First-principles data

## LaRuPO (P4/nmm, #129)
r2SCAN meta-GGA results
lightness in the CIE L*a*b* color space: 69
colour parameter a*: 7
color parameter b*: 1
CIELAB chroma: 7

## Sr3BiSe4 (I4/mmm)
r²SCAN+rVV10 results
lightness in the CIE L*a*b* color space: 55
colour parameter a*: 47
color parameter b*: 15
CIELAB chroma: 50